Simulation summary

At the HSE12s level, Al2PAs [P-4m2] shows a computed E_g^dir of 2.112 eV.
According to PBEsol, orthorhombic MgCd₂Zn₃Te₆ [Pmm2] has a bulk modulus B_0 of 44 GPa.
At the r2SCAN level, GaSnO2 [R-3m] shows a mean atomic volume of 13 Å³ per atom.
According to vdW-DF3-opt2, rhombohedral KLaSTe [R3m] has a computed E_g^dir of 2.038 eV.
According to PET-OMat-S+D3(BJ) (machine-learned potential), hexagonal NaTaSe₂ [P6̄m2] has a mean atomic volume of 20 Å³ per atom.
At the r2SCAN level, orthorhombic InGa₂NAs₂ [Imm2] (remark: without LO-TO splitting) shows an ω_max(Γ) of 443 1/cm.
At the optB88-vdW level, trigonal Be₃Zn₅S₇Se [P3m1] shows a computed band-gap energy of 2.0 eV.
According to PBEsol, MgLa2GaN [P4/mmm] (remark: without LO-TO splitting) has an ω_max(Γ) of 456 1/cm.